Relaxed structures from a DFT study of interstitial O near the interface of Al2O3 on Si(001)

They can include metastable forms and reference structures, such as a clean host or a free molecule. Learned potentials proposed many of the starting structures, and made any amorphous part.

A periodic cell (Al54H4O94Si104, charge -1, net moment 1 μB), relaxed in HSE06:
256
Lattice="10.8885 0 0 0 10.8885 0 0.0498 0.3116 31.9149" pbc="T T T"
O 9.761 1.663 0.024
O 1.455 4.231 0.104
O 4.016 7.099 0.124
Si 6.05 10.438 0.418
Si 8.386 2.566 0.513
Si 0.243 5.286 0.547
Si 5.084 5.924 0.521
Si 7.752 8.754 0.65
Si 10.71 0.421 0.672
Si 2.568 3.174 0.728
Si 3.035 8.282 0.699
Si 6.873 1.339 1.814
Si 1.387 6.973 1.8
Si 6.791 6.974 1.836
Si 9.556 4.157 1.873
Si 9.497 9.697 1.897
Si 1.428 1.537 1.974
Si 4.101 4.351 1.999
Si 4.342 9.697 1.955
Si 5.52 2.836 3.139
Si 2.861 0.149 3.218
Si 8.199 5.589 3.154
Si 0.035 8.311 3.175
Si 8.201 0.144 3.337
Si 10.89 2.852 3.322
Si 2.703 5.675 3.314
Si 5.543 8.287 3.356
Si 6.855 4.215 4.535
Si 1.428 9.674 4.539
Si 4.159 1.539 4.588
Si 1.377 4.251 4.636
Si 9.553 6.955 4.555
Si 9.56 1.502 4.68
Si 4.106 6.976 4.663
Si 6.881 9.65 4.699
Si 5.489 5.565 5.934
Si 0.074 0.124 5.951
Si 5.487 0.162 5.984
Si 2.769 2.877 5.955
Si 8.189 2.893 5.976
Si 0.014 5.613 5.97
Si 2.747 8.342 5.98
Si 8.244 8.286 6.006
Si 1.41 1.5 7.318
Si 6.847 1.523 7.346
Si 4.131 4.231 7.311
Si 9.552 4.247 7.337
Si 6.843 6.923 7.322
Si 1.394 6.968 7.332
Si 4.109 9.69 7.339
Si 9.61 9.669 7.33
Si 2.748 0.144 8.707
Si 8.235 0.147 8.68
Si 0.029 2.859 8.677
Si 5.474 2.887 8.693
Si 2.774 5.592 8.671
Si 8.198 5.591 8.711
Si 0.053 8.325 8.709
Si 5.48 8.304 8.677
Si 4.114 1.515 10.028
Si 1.399 4.228 10.013
Si 9.56 6.981 10.043
Si 6.864 9.667 10.021
Si 9.568 1.506 10.078
Si 6.84 4.229 10.066
Si 4.13 6.94 10.056
Si 1.392 9.675 10.09
Si 5.515 0.172 11.353
Si 2.734 2.849 11.385
Si 8.175 2.859 11.44
Si 0.04 5.607 11.359
Si 5.518 5.609 11.448
Si 2.759 8.288 11.424
Si 8.203 8.322 11.433
Si 0.023 0.138 11.475
Si 4.137 4.177 12.698
Si 9.545 4.29 12.703
Si 4.181 9.685 12.666
Si 1.397 1.518 12.805
Si 6.816 1.482 12.818
Si 1.372 6.921 12.774
Si 6.893 6.966 12.844
Si 9.509 9.683 12.844
Si 2.789 5.508 14.046
Si 10.837 2.935 14.075
Si 5.519 8.424 14.117
Si 2.852 10.988 14.063
Si 5.428 2.853 14.165
Si 8.272 5.575 14.222
Si 10.866 8.262 14.162
Si 8.136 0.151 14.27
Si 4.14 6.963 15.26
Si 1.418 9.671 15.341
Si 1.424 4.161 15.41
Si 9.476 1.655 15.511
Si 6.825 4.191 15.491
Si 4.084 1.467 15.559
Si 9.591 6.941 15.682
Si 6.76 9.702 15.712
Si 0.418 0.573 16.427
Si 2.135 2.236 16.627
Si 5.691 5.89 16.636
Si 2.64 8.13 16.632
Si 0.482 5.779 16.824
Si 7.969 8.119 17.047
Si 5.596 0.454 17.123
Si 7.932 2.749 17.056
O 1.542 7 17.104
O 6.867 6.909 17.176
O 6.955 1.407 17.485
H 0.062 0.21 17.818
H 4.951 5.31 17.769
O 3.54 8.725 17.799
O 2.233 2.282 18.256
O 0.357 5.041 18.261
O 8.275 3.438 18.424
O 8.489 8.776 18.404
O 5.191 0.37 18.728
O 1.441 10.047 19.293
Al 1.619 0.857 19.38
Al 0.973 3.655 19.357
Al 7.007 0.907 19.476
O 5.483 7.67 19.476
Al 3.76 8.239 19.458
O 8.755 0.617 19.621
O 0.317 2.043 19.634
O 2.429 4.661 19.611
O 5.205 4.833 19.743
O 7.865 5.676 19.856
Al 1.15 6.055 19.895
O 2.24 7.486 19.996
Al 8.602 9.642 19.985
Al 6.178 6.169 20.057
O 6.56 2.393 20.22
Al 7.693 3.827 20.226
O 10.67 7.2 20.158
O 6.867 10.176 20.347
Al 0.833 8.806 20.41
Al 4.449 11.055 20.448
O 2.915 1.023 20.557
Al 9.815 1.618 20.649
Al 3.82 4.451 20.633
O 0.296 4.687 20.709
O 4.284 9.36 20.718
Al 9.069 6.666 20.758
O 10.132 9.613 20.824
O 9.166 3.205 21.021
Al 6.026 8.645 21.027
O 8.048 8.136 21.128
O 4.137 3.06 21.656
O 5.934 6.808 21.717
O 5.226 0.778 21.898
O 6.803 4.211 21.923
O 10.686 0.906 21.979
Al 5.909 2.595 21.999
Al 2.902 1.855 22.137
O 3.296 5.513 22.055
Al 10.199 4.319 22.161
O 1.336 9.201 22.155
O 8.993 5.691 22.252
O 1.557 3.007 22.439
Al 10.544 10.036 22.565
O 7.385 1.713 22.673
Al 4.584 6.489 22.771
O 6.246 9.162 22.782
Al 6.683 10.963 22.886
Al 2.07 4.594 23.015
Al 8.184 8.483 22.97
Al 7.271 5.491 23.132
O 0.59 5.5 23.155
O 9.975 8.272 23.203
O 8.405 10.268 23.227
O 3.961 8.008 23.305
O 2.26 0.789 23.376
Al 0.473 1.726 23.506
O 10.016 3.02 23.484
Al 2.399 8.812 23.468
Al 8.306 2.655 23.833
O 5.489 5.567 23.938
O 5.407 2.759 23.991
Al 10.896 6.977 23.988
O 7.644 7.134 24
O 10.711 10.903 24.217
Al 4.994 9.185 24.325
O 3.005 4.121 24.426
O 7.956 4.321 24.424
O 5.702 10.848 24.458
O 1.459 7.83 24.605
Al 4.762 4.209 24.695
O 3.196 9.705 24.865
Al 9.09 10.77 24.937
Al 5.175 1.455 25.129
O 8.101 1.476 25.14
Al 2.197 0.45 25.159
O 1.113 2.047 25.295
O 10.258 6.216 25.445
O 3.525 1.589 25.713
Al 8.896 5.115 25.674
Al 7.429 7.749 25.696
O 5.728 8.302 25.698
O 8.431 9.242 25.686
Al 2.37 3.157 25.865
Al 2.029 8.475 26.218
O 1.358 10.233 26.432
O 4.511 4.332 26.48
O 7.737 6.136 26.477
O 5.961 2.004 26.609
O 1.875 4.903 26.573
O 9.356 0.365 26.752
O 3.512 7.424 26.796
Al 7.629 1.379 26.909
O 9.925 4.25 26.852
Al 0.319 5.756 26.981
Al 3.411 5.69 27.07
O 0.904 7.5 27.265
Al 5.199 8.087 27.446
Al 8.401 9.722 27.474
Al 0.112 10.883 27.585
Al 4.791 2.816 27.672
O 2.757 2.861 27.729
O 7.387 8.273 27.738
Al 9.777 2.979 28.021
O 7.132 10.927 28.018
O 8.076 2.621 28.1
Al 7.697 6.584 28.205
O 5.73 6.551 28.306
O 10.014 9.536 28.282
O 10.79 1.597 28.411
O 4.779 9.416 28.415
O 9.567 6.787 28.547
O 0.596 5.155 28.739
Al 10.812 8.019 28.657
O 4.447 1.325 28.755
O 3.391 5.24 28.847
Al 2.699 1.452 28.883
O 5.676 3.741 28.945
Al 1.998 4.136 28.869
O 1.78 10.877 28.908
Al 5.58 10.796 29.001
O 8.007 5.19 29.309
Al 5.08 5.36 29.399
Al 7.372 3.568 29.459
Al 9.869 5.341 29.642
O 9.943 3.481 29.746
O 1.772 2.666 29.946
O 0.76 8.391 30.08
Al 0.083 2.06 30.169
Al 1.44 9.909 30.335
O 5.864 10.935 30.757
O 0.406 0.402 31.047
O 7.564 3.114 31.117
O 5.51 5.539 31.051
O 10.285 5.976 31.205
H 8.261 8.662 31.206
O 2.637 9.702 31.549
H 3.459 2.856 31.6

A periodic cell (Al108H8O187Si208), relaxed in HSE06:
511
Lattice="10.8885 10.8885 0 -10.8885 10.8885 0 0.0498 0.3116 31.9149" pbc="T T T"
O -1.14 1.668 0.013
O 1.442 4.24 0.046
O -6.859 7.074 0.132
O 4.024 7.092 0.131
O 1.421 15.115 0.089
Si -2.526 2.579 0.538
Si 0.22 5.291 0.514
Si -5.785 5.908 0.54
Si 5.106 5.931 0.547
Si -4.887 10.426 0.507
Si 6.002 10.423 0.515
Si 0.218 16.18 0.547
Si -2.519 13.474 0.561
Si -0.17 0.448 0.75
Si 2.539 3.187 0.724
Si -7.869 8.244 0.67
Si 3.024 8.246 0.731
Si -3.161 8.768 0.668
Si 7.737 8.776 0.676
Si -0.199 11.346 0.691
Si 2.54 14.07 0.73
Si 1.364 6.954 1.81
Si -4.02 12.227 1.845
Si 6.862 12.235 1.839
Si 1.369 17.857 1.802
Si -1.339 4.173 1.873
Si -4.102 6.977 1.851
Si 6.794 6.987 1.861
Si -1.403 9.712 1.897
Si 9.486 9.713 1.924
Si -1.34 15.061 1.897
Si 1.418 1.579 2.027
Si 4.099 4.345 1.985
Si -6.612 9.674 1.974
Si 4.298 9.672 2.008
Si 1.414 12.439 1.992
Si 4.095 15.229 1.993
Si -2.695 5.599 3.17
Si 0.028 8.319 3.18
Si -5.376 13.73 3.157
Si 5.509 13.729 3.161
Si -2.698 16.488 3.183
Si 0.031 19.206 3.189
Si 2.698 5.663 3.316
Si -8.047 11.046 3.251
Si 2.836 11.041 3.25
Si -0.009 13.752 3.343
Si 2.696 16.558 3.311
Si -0.016 2.887 3.354
Si -5.374 8.277 3.365
Si 5.531 8.275 3.391
Si -2.689 11.034 3.362
Si 8.193 11.045 3.367
Si -4.038 4.221 4.548
Si -1.339 6.964 4.565
Si -9.473 9.678 4.561
Si 1.413 9.673 4.561
Si -6.732 12.431 4.607
Si 4.15 12.43 4.607
Si -4.042 15.108 4.553
Si 1.375 15.146 4.648
Si -1.335 17.852 4.572
Si -1.337 1.515 4.703
Si 1.373 4.265 4.66
Si -6.795 6.965 4.677
Si 4.094 6.962 4.683
Si -4.025 9.646 4.701
Si 6.87 9.655 4.717
Si -1.334 12.395 4.7
Si -5.402 5.567 5.95
Si 0.068 0.133 5.97
Si -2.707 2.904 5.997
Si 2.765 2.881 5.971
Si 0.014 5.63 5.987
Si 5.485 5.565 5.957
Si -8.145 8.344 5.992
Si -2.655 8.29 6.011
Si 2.741 8.342 5.995
Si 8.242 8.293 6.018
Si 0.067 11.017 5.972
Si -5.402 11.054 5.997
Si 5.481 11.056 6.003
Si -2.705 13.788 5.994
Si 2.765 13.772 5.97
Si 0.016 16.509 5.983
Si 1.411 1.505 7.334
Si 4.128 4.23 7.329
Si -1.333 4.256 7.348
Si -4.046 6.927 7.334
Si 6.844 6.928 7.336
Si -6.778 9.692 7.348
Si -1.289 9.671 7.34
Si 9.605 9.674 7.344
Si 1.411 12.394 7.333
Si -1.332 15.141 7.346
Si 4.129 15.122 7.325
Si 1.393 17.861 7.346
Si 1.392 6.976 7.352
Si 4.108 9.692 7.351
Si -4.044 12.413 7.361
Si 6.842 12.417 7.363
Si 0.033 2.869 8.688
Si -2.684 5.6 8.719
Si 2.775 5.597 8.685
Si -5.405 8.312 8.687
Si 0.049 8.335 8.719
Si 5.484 8.312 8.688
Si -8.135 11.036 8.714
Si -2.654 11.039 8.692
Si 2.751 11.038 8.716
Si 8.235 11.041 8.693
Si -5.416 13.776 8.704
Si 0.033 13.757 8.689
Si 5.472 13.781 8.705
Si -2.682 16.487 8.718
Si 2.777 16.487 8.683
Si 0.054 19.221 8.717
Si 1.404 4.234 10.03
Si -4.02 9.67 10.036
Si 6.871 9.671 10.037
Si -6.769 12.402 10.04
Si 4.119 12.406 10.041
Si 1.406 15.124 10.029
Si -1.315 1.511 10.086
Si -4.042 4.236 10.068
Si -6.752 6.947 10.065
Si 4.137 6.945 10.064
Si -1.325 6.987 10.055
Si -9.492 9.681 10.094
Si 1.392 9.684 10.095
Si -1.316 12.399 10.084
Si -4.041 15.121 10.065
Si -1.321 17.875 10.053
Si -2.709 2.864 11.437
Si 2.745 2.851 11.389
Si -5.354 5.618 11.442
Si 0.046 5.617 11.367
Si -8.124 8.3 11.421
Si -2.678 8.326 11.443
Si 2.764 8.299 11.416
Si 8.214 8.325 11.442
Si -5.366 11.066 11.364
Si 5.526 11.071 11.363
Si -2.712 13.749 11.436
Si 2.746 13.744 11.391
Si -5.351 16.503 11.439
Si 0.049 16.506 11.368
Si 0.032 0.144 11.476
Si 0.029 11.037 11.477
Si -1.345 4.294 12.701
Si -6.703 9.69 12.673
Si 4.187 9.69 12.665
Si -6.723 15.068 12.688
Si 4.166 15.073 12.694
Si -1.346 15.181 12.698
Si 1.406 1.52 12.812
Si 1.383 6.938 12.775
Si -1.368 9.691 12.848
Si 9.525 9.687 12.85
Si -4.059 12.375 12.831
Si 1.404 12.415 12.811
Si 6.834 12.38 12.832
Si 1.385 17.827 12.78
Si -3.987 6.969 12.854
Si -3.982 17.853 12.85
Si 2.827 5.521 13.999
Si 2.826 16.412 14.009
Si -0.047 2.944 14.055
Si -5.363 8.425 14.107
Si 5.529 8.424 14.096
Si -8.027 10.994 14.064
Si 2.864 10.998 14.052
Si -0.052 13.834 14.058
Si -2.607 5.575 14.22
Si -0.007 8.286 14.155
Si -5.438 13.754 14.166
Si 5.459 13.763 14.169
Si -2.607 16.455 14.221
Si -0.007 19.168 14.164
Si -2.744 11.039 14.274
Si 8.154 11.042 14.271
Si -6.731 6.967 15.266
Si 4.157 6.966 15.251
Si 1.449 4.19 15.35
Si -9.441 9.67 15.363
Si 1.45 9.675 15.35
Si 1.442 15.081 15.356
Si -1.387 1.657 15.518
Si 4.103 12.371 15.547
Si -1.393 12.541 15.515
Si -4.047 15.078 15.525
Si 6.848 15.091 15.534
Si -6.79 12.371 15.561
Si -1.289 6.955 15.665
Si -4.128 9.693 15.718
Si 6.77 9.688 15.702
Si -1.285 17.826 15.673
Si 0.471 0.606 16.403
Si 0.469 11.493 16.393
Si 2.158 2.293 16.577
Si -5.181 5.908 16.648
Si 5.697 5.895 16.63
Si 2.685 8.141 16.603
Si 2.158 13.177 16.555
Si 2.678 19.02 16.619
Si 0.526 5.82 16.722
Si 0.523 16.692 16.759
Si -2.91 8.113 17.018
Si -2.934 13.604 17.042
Si 7.966 13.616 17.047
Si -2.917 18.984 17.004
O 1.573 7.03 17.131
Si -5.306 11.328 17.109
Si 5.598 11.326 17.078
O 1.571 17.907 17.155
O -4.03 6.92 17.287
O -4.04 17.797 17.263
O -3.929 12.269 17.519
O 6.964 12.279 17.498
H 0.155 0.309 17.828
H 4.923 5.339 17.757
O -7.302 8.71 17.808
O 3.598 8.714 17.79
H 0.16 11.201 17.822
H 4.931 16.239 17.772
O 2.186 2.365 18.242
O 0.445 5.059 18.166
O 2.185 13.249 18.219
O 0.448 15.927 18.207
O 8.513 8.737 18.375
O -2.357 8.769 18.376
O -2.584 3.323 18.486
O -2.588 14.227 18.464
O -5.713 11.282 18.747
O 5.204 11.268 18.718
Al 1.011 3.658 19.247
Al 1.077 14.513 19.247
O 1.499 10.042 19.28
O -9.397 10.052 19.3
Al 1.619 11.748 19.276
Al -9.285 11.763 19.294
Al 3.73 8.263 19.446
Al -3.867 11.769 19.418
Al 7.018 11.77 19.392
Al -7.155 8.266 19.463
O 2.44 4.681 19.648
O -5.464 7.601 19.637
O 5.427 7.598 19.618
O -2.108 11.496 19.611
O 8.776 11.468 19.569
O 2.516 15.558 19.603
O 0.32 2.069 19.661
Al 1.133 6.077 19.721
O 0.353 12.939 19.684
Al 1.169 16.93 19.749
O -5.536 15.599 19.825
O 5.433 15.584 19.838
O -2.955 5.592 19.869
Al -2.231 9.619 19.929
Al 8.632 9.609 19.909
O -2.985 16.48 19.855
O 2.242 7.483 19.987
O 2.243 18.37 20.009
Al -4.61 6.149 20.063
O -0.2 7.247 20.075
Al -3.222 14.645 20.137
Al -4.648 17.019 20.053
O -0.196 18.075 20.081
Al -3.243 3.767 20.156
O -3.969 10.147 20.298
O 6.908 10.156 20.305
O -4.307 13.194 20.305
O 6.6 13.172 20.32
Al 0.856 19.664 20.342
Al 0.859 8.799 20.354
Al -6.475 11.119 20.439
Al 4.443 11.1 20.399
O 0.139 4.747 20.497
O 2.905 11.95 20.494
Al -1.082 1.585 20.579
Al 3.865 4.44 20.602
O -8.036 11.948 20.569
Al -1.045 12.476 20.628
Al 3.921 15.309 20.584
O 0.296 15.559 20.577
Al -1.724 6.577 20.712
O -6.609 9.416 20.696
O 4.289 9.406 20.678
Al -1.77 17.501 20.683
O -0.713 9.649 20.814
O -0.736 20.461 20.783
Al -4.866 8.727 20.965
Al 6.022 8.713 20.954
O -2.781 8.082 21.078
O -2.817 18.971 21.07
O -1.806 3.099 21.181
O -1.806 14.01 21.153
O 4.151 13.912 21.632
O -6.768 13.932 21.661
O -4.744 6.591 21.808
O 6.122 6.588 21.799
O -5.631 11.62 21.917
O 5.241 11.611 21.906
O -0.284 0.858 21.959
O 3.417 5.525 22.026
O -3.95 14.936 22.048
O 3.439 16.372 22.016
Al -0.386 4.379 22.129
O 1.386 9.215 22.111
O -0.264 11.827 22.052
Al 2.823 12.791 22.055
Al -8.17 12.901 22.057
Al -5.028 13.386 22.058
Al 5.866 13.377 22.071
O 6.95 14.923 22.067
Al -0.424 15.339 22.149
O 1.362 20.104 22.125
O 1.473 3.268 22.188
O -1.784 5.644 22.248
O -1.788 16.572 22.215
O 1.552 14.009 22.388
Al -0.235 10.042 22.524
Al -0.307 20.859 22.49
O -4.672 9.149 22.723
O 6.227 9.117 22.724
Al 4.673 6.479 22.765
Al 4.698 17.32 22.773
Al -2.646 8.429 22.87
Al 8.188 8.41 22.874
Al -4.191 10.937 22.905
Al 6.668 10.915 22.878
O 7.382 12.538 22.916
O -3.497 12.559 22.894
Al -2.552 3.109 22.976
Al 2.171 4.686 22.969
Al -2.539 14.008 22.952
Al 2.201 15.533 22.988
Al -3.615 5.561 23.106
O 0.712 5.614 23.052
Al -3.661 16.443 23.091
O 0.752 16.509 23.058
O -0.87 8.3 23.181
O -2.521 10.203 23.245
O 8.368 10.193 23.179
O -0.895 19.179 23.199
O -6.882 7.918 23.278
O 3.99 7.976 23.253
O 2.18 11.771 23.32
Al -8.427 8.741 23.377
Al 2.429 8.768 23.409
O -0.796 14.071 23.432
Al 0.262 1.642 23.466
O -0.79 3.085 23.46
O -8.853 12.033 23.457
Al 0.448 12.707 23.505
O -3.217 7.153 23.947
O -3.238 18.007 23.948
Al 0.02 6.988 23.964
O -5.562 13.611 23.975
O 5.309 13.602 23.971
O -5.41 16.447 24
O 5.532 16.427 24.004
Al 0.048 17.884 23.965
Al -5.862 9.185 24.231
O -0.132 10.817 24.25
O 10.663 10.892 24.232
O -2.873 4.334 24.318
Al 4.979 9.175 24.276
O -2.911 15.233 24.295
O 2.967 4.054 24.386
O 3.013 15.033 24.448
O -7.599 9.881 24.492
O -5.091 10.836 24.511
O 5.741 10.813 24.473
O 1.481 7.834 24.574
O 1.498 18.761 24.59
O 3.203 9.751 24.724
Al -6.153 15.073 24.676
Al 4.779 15.073 24.721
Al -1.746 10.471 24.84
Al 9.058 10.471 24.806
Al -8.604 11.277 25.103
Al 2.145 11.33 25.078
Al -5.753 12.314 25.107
Al 5.092 12.292 25.091
O 1.062 12.952 25.283
O -0.617 6.158 25.372
O -0.597 17.031 25.363
O 1.042 2.077 25.565
Al -1.984 5.05 25.631
Al -3.482 7.673 25.634
Al 7.38 7.654 25.633
O -5.171 8.298 25.632
O 5.699 8.274 25.636
O 8.5 9.03 25.634
Al -1.992 15.946 25.58
O -2.33 9.038 25.699
O 3.457 12.446 25.67
O -7.405 12.483 25.701
Al 2.358 14.026 25.856
Al 2.484 3.259 25.97
O 8.478 11.454 26.148
Al 2.018 8.446 26.196
O -2.331 11.48 26.191
Al 1.971 19.275 26.26
O -3.164 6.093 26.428
O -9.358 10.186 26.388
O 1.45 10.229 26.44
O -3.152 16.97 26.428
O 1.884 4.945 26.542
O -6.481 15.169 26.456
O 4.52 15.209 26.492
O -4.998 12.897 26.602
O 5.869 12.868 26.576
O 1.88 15.768 26.619
O 0.323 1.795 26.785
O 3.486 7.448 26.778
O -1.005 15.105 26.809
O 3.475 18.315 26.756
O -0.972 4.257 26.862
Al 0.293 5.744 26.944
Al 0.29 16.604 26.942
Al 3.399 5.726 27.117
Al 3.448 16.578 27.085
O 0.831 7.531 27.184
Al -3.513 12.242 27.201
Al 7.365 12.262 27.195
O 0.805 18.365 27.217
Al 8.226 9.762 27.313
Al -5.677 8.102 27.412
Al 5.203 8.112 27.419
Al -2.651 9.742 27.36
O 7.261 8.277 27.648
O -3.628 8.274 27.675
Al -10.527 10.991 27.666
Al -6.144 13.72 27.738
O 2.778 13.741 27.722
Al 4.761 13.738 27.704
Al 0.422 10.854 27.754
O -8.093 13.803 27.804
O -0.919 20.584 27.766
Al -1.06 2.824 27.917
O -0.941 9.717 27.946
Al -1.198 13.866 28.001
O 8.041 13.585 28.057
O -5.231 6.521 28.239
O 5.662 6.522 28.237
Al -3.247 6.576 28.152
O -3.822 10.872 28.231
O 7.074 10.886 28.231
O -2.906 13.529 28.182
Al -3.249 17.47 28.151
O -0.257 12.408 28.335
O -6.182 9.415 28.37
O 4.72 9.419 28.394
O -1.408 6.856 28.471
Al -0.229 8.127 28.474
O -1.439 17.765 28.514
Al -0.274 19.057 28.45
O -0.617 1.25 28.736
O 0.594 5.266 28.709
O 0.524 16.09 28.697
O -6.466 12.216 28.809
O 4.451 12.233 28.809
Al 1.935 15.071 28.807
O 3.349 5.274 28.884
O 1.806 10.938 28.947
O -9.133 10.952 28.891
O 5.688 14.641 28.945
O 3.37 16.122 28.851
Al 1.926 4.194 28.975
Al -8.207 12.414 28.971
Al 2.722 12.42 28.959
O -5.254 14.665 28.965
Al -5.426 10.731 29.137
Al 5.484 10.746 29.141
O -2.916 5.257 29.309
O -2.916 16.117 29.288
Al 5.041 5.402 29.431
Al 5.067 16.25 29.418
Al -3.564 14.523 29.54
Al 7.412 14.508 29.465
O -0.949 3.525 29.616
Al -1.043 5.379 29.58
Al -1.06 16.303 29.624
O -0.99 14.396 29.689
O 1.594 2.659 29.888
O 0.541 8.607 29.888
O 1.662 13.592 29.867
O 0.444 19.532 29.889
Al -0.015 12.975 30.179
Al -0.12 2.037 30.25
Al 1.394 9.949 30.391
Al -9.528 9.961 30.351
O -5.162 10.902 30.85
O 5.715 10.893 30.861
O 0.406 11.341 31.047
O 5.528 16.437 31.047
O -5.346 16.47 31.048
O -0.596 5.992 31.147
O 7.593 14.02 31.105
H -2.683 8.705 31.203
H 8.217 8.706 31.215
O -10.405 11.326 31.154
O -3.348 14.061 31.169
O -0.602 16.888 31.182
O -8.257 9.54 31.398
O 2.6 9.605 31.522
H -7.513 13.737 31.554
H 3.383 13.742 31.561
O -1.097 12.891 31.899
